At the r²SCAN level, an O atom (bonded to 3 In and 1 Zn; 3.53 Å from the defect) at interstitial H (charge +1; as a hydroxyl; nearest metals In at 2.5 Å, Zn at 2.5 Å, Zn at 2.7 Å, Zn at 2.7 Å and In at 2.7 Å) in amorphous phase of InGaZnO4 (270 K/ps quench) (remark: such values missed their lab check; a learned potential made the glass) shows a NQCC C_Q for ¹⁷O of 1.78 MHz and a ηQ of 0.69.